Simulation summary

## La2Sr2As3 (R-3m)
r2SCAN+rVV10 results
enthalpy of formation: -1.5 eV atom⁻¹

## Ta2C3 (I-43d)
r²SCAN results
enthalpy of formation: 0.2 eV atom⁻¹

## Mn2FeNi4Cd4 (P4/mmm)
r²SCAN results
enthalpy of formation: 0.1 eV atom⁻¹

## AlPt6Co3Nb20 (P2/m)
r²SCAN results
enthalpy of formation: -0.4 eV atom⁻¹